Calculated properties

At the DFT (r2SCAN) level, the point defect Sr_Ba in BaCa3Ir (space group R-3m, #166) (1 in every 7 substituted) shows a density of states within about 0.4 eV of the Fermi level of 0.713 states/eV per atom.

At the hybrid DFT (HSE06) level, the neutral point defect Cu_Ag (site 2 of 4) in Ag7Cu2 (space group C2/m, #12) (36-atom host supercell) shows a density of states within about 0.4 eV of the Fermi level of 0.231 states/eV per atom.